Y3CrO6 in R-3; r²SCAN+U; formation energy: -3.6 eV per atom
V2NaCsO6 in C2/c; r2SCAN; nearest neighbours (V–O): 1.64 Å; nearest neighbours (Na–O): 2.24 Å; nearest neighbours (Cs–O): 3.02 Å